{"formula": "BaRhIn4", "sg": "Pmma", "xc": "linear response in r²SCAN", "electron-phonon coupling strength": 0.28}
{"formula": "Y5Si3", "sg": "P63/mcm", "xc": "linear response in r²SCAN", "electron-phonon coupling strength": 0.30}
{"formula": "ScBC", "sg": "P63/mmc", "xc": "linear response in r²SCAN", "electron-phonon coupling strength": 0.18}
{"formula": "Zr4In5", "sg": "I4/mmm", "xc": "linear response in r²SCAN", "electron-phonon coupling strength": 1.02}